Simulation summary

crystal; space group; case; functional; result
tetragonal lead titanate; P4mm; -; GW (G0W0 from PBEsol); calculated smallest valence-to-conduction band gap at the same k-point 4.571 eV
FeCa2O3Cl; -; nanosheet, biaxially strained in plane by -1%; DFT (r2SCAN); calculated band gap Eg 0.00 eV